DFT results

Task: estimate the r2SCAN result for a Ga₃Mn₅(001) slab (space group Cmmm, #65).
Answer: surface energy per unit area 1.41 J/m^2

Task: estimate the a learned potential, at 300 K with vibrations, on a structure that the potential relaxed and DFT didn't result for Ga₂CuAsS₂ (space group I4̄m2, #119).
Answer: V(300 K) from an ML potential including phonons 20.06 A^3/atom

Q: What does r2SCAN give for CoMn (space group P4/mmm, #123)?
A: The V/N is 11.8 A^3/atom.

Q: What does r2SCAN give for Al₂NiHf₆ (space group P6̄2m, #189)?
A: The V/N is 19.5 A^3/atom.

Task: estimate the r2SCAN result for a MnNbSi(112̄0) slab (space group P6̄2m, #189).
Answer: surface energy per unit area 2.49 J/m^2

Task: estimate the r2SCAN result for BaCa2P2 (space group P-3m1).
Answer: ρ 3.00 g/cm³, E_compound − E_competing phases -39 meV/atom and E_coh 3.95 eV atom⁻¹

Q: What does DD-RSH-CAM with spin-orbit coupling give for beta-InSe?
A: The computed excess of the smallest direct bandgap over the fundamental bandgap at the DD-RSH-CAM level is 0.00 eV.

Task: estimate the r2SCAN result for NiMoSi (space group Pnma, #62).
Answer: first-step sulfur uptake by weight of starting material 26.3 %

Q: What does r2SCAN+U give for Ba4FeTaO8 (space group Cmmm)?
A: The net spin moment is 0.00 μB per atom.

Task: estimate the r2SCAN+rVV10 result for the (001) surface of LiCaAs (space group Pnma).
Answer: surface energy per unit area 1.00 J/m^2

Task: estimate the r2SCAN result for Ca₂BN₂Cl (space group Pnma, #62).
Answer: modulus of rigidity (G) 27.7 GPa and tensile modulus 73 GPa

Q: What does r2SCAN give for Fe9Ge (space group C2/m)?
A: The ρ is 8.09 g/cm³, the E_compound − E_competing phases is -8 meV/atom, the E_coh is 4.64 eV atom⁻¹ and the total DOS at the Fermi energy is 0.42 per eV per atom.
Experimentally, Fe0.9Ge0.1 (α solid solution, Im-3m) has a density of 7.97 g/cm³ (heat treated at 1000 C).

Task: estimate the r2SCAN+rVV10 result for SnIn₅Sb₃Te (space group P1, #1).
Answer: V/N 35.1 A^3/atom

Q: What does r2SCAN give for GaCuZr (space group P6₃/mmc, #194)?
A: The net spin moment is 0.00 μB per atom.

Q: What does r2SCAN+rVV10 give for fluorite-type PtSn2 (space group Fm-3m)?
A: The ρ is 10.70 g/cm³, the E_coh is 4.81 eV atom⁻¹ and the total DOS at the Fermi energy is 0.298 per eV per atom.

Task: estimate the r2SCAN result for Sc2TiO5 (space group Cmcm).
Answer: electronic part of the relative permittivity at the r²SCAN level 4.44

Task: estimate the HSE06 result for HgAg₂GeSe₄ (space group P1, #1).
Answer: computed minimum direct energy gap 1.18 eV and computed band gap including spin-orbit coupling 1.11 eV

Q: What does r2SCAN give for Rb2PO3F (space group Pnma)?
A: The modulus of rigidity (G) is 12 GPa and the tensile modulus is 31 GPa.

Task: estimate the PBEsol result for Y₂CaO (space group R3̄m, #166).
Answer: net spin moment 0.00 μB per atom

Q: What does r2SCAN give for an Ag₂CaO₄(211) slab (space group I4₁/a, #88)?
A: The surface energy per unit area is 1.17 J/m^2.

Task: estimate the r2SCAN result for 2H delafossite FeCuO₂.
Answer: modulus of rigidity (G) 49 GPa and tensile modulus 134 GPa

Task: estimate the r2SCAN result for a Rh₃Mg₂Si(001) slab (space group Cmmm, #65).
Answer: surface energy per unit area 1.96 J/m^2

Task: estimate the r2SCAN result for Ga₂Cu₃Sc (space group P6/mmm, #191).
Answer: B0 120 GPa

Q: What does r2SCAN+rVV10 give for BiGaO3 (space group Pcca)?
A: The V/N is 13.7 A^3/atom.

Task: estimate the r2SCAN result for Ga₃Fe₂ (space group P3̄m1, #164).
Answer: modulus of rigidity (G) 61 GPa and tensile modulus 153 GPa

Q: What does HSE06 give for Zn₂CdO₃ (space group Imm2, #44)?
A: The computed band gap Eg is 1.71 eV.

Q: What does r2SCAN+rVV10 give for HgZnSeS (space group R3m)?
A: The formation energy from the elements is -0.53 eV atom⁻¹.

Q: What does r2SCAN give for CsLiZnO2 (space group C2/c)?
A: The formation energy from the elements is -1.60 eV atom⁻¹.

Q: What does r2SCAN give for Fe₃W₂Si (space group P6₃/mmc, #194)?
A: The formation energy from the elements is -0.15 eV atom⁻¹.

Task: estimate the r2SCAN+U result for Mg₉CuO₁₀ (space group C2/m, #12).
Answer: V/N 9.3 A^3/atom

Task: estimate the r2SCAN result for AlInCu₂Se₃S (space group P1, #1).
Answer: net spin moment 0.00 μB per atom

Q: What does derived from G0W0@HSE06 give for Mg2ZnTe3 (space group Cc)?
A: The G₀W₀ quasiparticle gap opening relative to HSE06 is 0.70 eV.